Simulation summary

At the r²SCAN ΔSCF on r²SCAN+rVV10 geometries level, a C atom (bonded to 3 F and C; one of 2 alike) of intact adsorbed hexafluoroacetylacetone (enol) on fluorinated m-HfO2(-111) at a coverage of 18.3 F atoms nm⁻² (adsorbed at an areal density of 0.76/nm²) (remark: its lab check passed, but had no case like this; the surface is metastable, as it has a lower form; a bond of the surface opens) shows a BE(C 1s) relative to E_vac of the surface prior to adsorption (single-line experimental calibration) of 298.67 eV. At the PBEsol ΔSCF on r²SCAN+rVV10 geometries level, a C atom (in a molecule with no bond to the surface; bonded to 2 C and S) of intact adsorbed PhSH on silanol-terminated SiO2 (α-cristobalite, (101) face) with 4.9 single ≡Si–OH sites per nm² (adsorbed at an areal density of 0.61/nm²) (remark: its lab check passed, but had no case like this) shows a BE(C 1s) relative to E_vac of the surface prior to adsorption (single-line experimental calibration) of 291.22 eV. According to PBEsol ΔSCF on r²SCAN+rVV10 geometries, a C atom (in C4H9O; bonded to 3 H and C) of reacted butanal (turned into C4H9O (with H from the slab, on Ru)) on H/Ru(0001) (1 ML, fcc hollow) (adsorbed at an areal density of 0.99/nm²) (remark: its lab check passed, but had no case like this; other products may be lower; the hole is probably overscreened in this small cell) has a C 1s BE (vs. EF, one-point calibration to experiment) of 284.76 eV. According to HSE06 ΔSCF on r²SCAN+rVV10 geometries, a C atom (bonded to 3 H and Al; one of 2 alike) of intact adsorbed AlMe2(OiPr) on InGaZnO4 (amorphous, 6.9 surface OH per nm²) (adsorbed at an areal density of 0.86/nm²) (remark: its lab check passed, but had no case like this; one small patch, and a learned potential made the glass; the surface is metastable, as it has a lower form; a bond of the surface opens) has a BE(C 1s) relative to E_vac of the surface prior to adsorption (single-line experimental calibration) of 288.11 eV. At the PBEsol ΔSCF on r²SCAN+rVV10 geometries level, a C atom (bonded to H and 2 N) of intact adsorbed imidazole on O(2×1)/Mo(110) with threefold-hollow adsorption at θ_O = 0.5 (adsorbed at an areal density of 0.89/nm²) (remark: its lab check passed, but had no case like this; at best metastable, as a reacted form is lower) shows a C 1s BE (vs. EF, one-point calibration to experiment) of 286.25 eV. According to r²SCAN ΔSCF on r²SCAN+rVV10 geometries, a C atom (in C4H10AlO; bonded to 3 H and Al) of reacted AlMe2(OiPr) (split into C4H10AlClO (with Cl from the slab, with no bond to the surface) and CH3 (on Si)) on silicon (100) surface in the 2×1 reconstruction with one chlorine atom bonded to each dimer atom (adsorbed at an areal density of 0.85/nm²) (remark: its lab check passed, but had no case like this; other products may be lower) has a BE(C 1s) relative to E_vac of the surface prior to adsorption (single-line experimental calibration) of 288.99 eV. According to r²SCAN ΔSCF on r²SCAN+rVV10 geometries, a C atom (in C6H14NSi; bonded to H, N and 2 C; one of 2 alike) of reacted SiH3(NiPr2) (split into C6H14NSi (on Ir) and 3 × H (on Ir)) on bare Ir(111) slab (adsorbed at an areal density of 0.98/nm²) (remark: its lab check passed, but had no case like this; other products may be lower; the hole is probably overscreened in this small cell; a charge-transfer final state, so the main line may lie higher) has a C 1s BE (vs. EF, one-point calibration to experiment) of 285.84 eV. At the RPBE ΔSCF on r²SCAN+rVV10 geometries level, a C atom (bonded to H and 2 C) of intact adsorbed RuCp2 on bare W(110) (coverage 0.88 per nm²) (remark: its lab check passed, but had no case like this; partly dissociated, with a bond stretched by over 18%) shows a C 1s BE (vs. EF, one-point calibration to experiment) of 284.23 eV. At the PBEsol ΔSCF on r²SCAN+rVV10 geometries level, a C atom (in CH3In; bonded to 3 H and In) of reacted InMe3 (split into CH3In (on Ta) and 2 × CH3 (on Ta)) on TaN(100) (cubic, clean, distorted) (adsorbed at an areal density of 0.65/nm²) (remark: its lab check passed, but had no case like this; the thin slab distorts; the surface is metastable, as it has a lower form; the slab is probably too thin, so it may be 0.4 eV off; other products may be lower; the hole is probably overscreened in this small cell; a charge-transfer final state, so the main line may lie higher) shows a C 1s BE (vs. EF, one-point calibration to experiment) of 284.50 eV. According to r²SCAN ΔSCF on r²SCAN+rVV10 geometries, a C atom (bonded to 3 C and N) of intact adsorbed tBuNH2 on bare CoSi2(111), ending in a Si-Co-Si trilayer (coverage 0.91 per nm²) (remark: its lab check passed, but had no case like this) has a C 1s BE (vs. EF, one-point calibration to experiment) of 286.59 eV. At the PBEsol ΔSCF on r²SCAN+rVV10 geometries level, a C atom (in C3H9Si; bonded to 3 H and Si; one of 3 alike) of the adsorbed product of the step O-H* + SiMe3(NMe2) → O-SiMe3* + HNMe2 on AlN(10-10) with coadsorbed OH and H, one on each first-layer Al and N atom, respectively (adsorbed at an areal density of 1.08/nm²) (remark: its lab check passed, but had no case like this; the surface is metastable, as it has a lower form; the product may have lower forms) shows a BE(C 1s) relative to E_vac of the surface prior to adsorption (single-line experimental calibration) of 288.77 eV. At the r²SCAN ΔSCF on r²SCAN+rVV10 geometries level, a C atom (bonded to 3 H and C) of intact adsorbed acetic acid on amorphous Al2O3 with 7.2 F per nm² (coverage 0.90 per nm²) (remark: its lab check passed, but had no case like this; one small patch, and a learned potential made the glass; the surface is metastable, as it has a lower form) shows a BE(C 1s) relative to E_vac of the surface prior to adsorption (single-line experimental calibration) of 292.68 eV.